Computed values

When the gas-phase dissociative ionization e⁻ + MoMeF3 → MoMeF2 + F⁺ + 2 e⁻ is calculated with ωB97M-V//ωB97X-D3(BJ) (remark: not checked against measurements), the 0 K thermochemical limit for the reaction is 22.49 eV.
We ran ωB97M-V/SMD//B3LYP-D4 with no outer waters on [Fe(C2H4NO2)(OH)(H2O)3]+ in water (octahedral, sextet, ligand bound by 1 amine N and 1 carboxyl O; ligand, in any protonation state: glycinate) and found that its E(HOMO) is -10.014 eV, its lowest unoccupied MO energy (orbital may be spatially diffuse) is -1.078 eV, its solvation energy ΔE_solv in implicit solvent is -381.7 kJ mol⁻¹ and its dipole moment μ about the centre of mass is 10.82 D.